DFT results

We ran r²SCAN+rVV10 on the neutral Ge vacancy (Vac_Ge) in V6SnGe in No. 200 (32-atom supercell, elemental reference states) and found that its defect formation energy is 5.42 eV.
We ran AM05 on neutral B at an interstitial site (B_i) in Ca3YAl8 in No. 156 (36-atom supercell, elemental reference states) (remark: doubtful: it includes the strain energy of another functional's geometry) and found that its defect formation energy is 1.62 eV.